Calculated properties

DFT (r2SCAN) run on hafnium carbide (HfC) (Fm-3m), under (111)[11-2] shear, all other stress components relaxed (remark: past the first instability in r2SCAN) finished: strain energy at 42% shear strain = 1162.8 meV/atom, strain energy at 45.5% shear strain = 1313.4 meV/atom, strain energy at 49% shear strain = 1464.8 meV/atom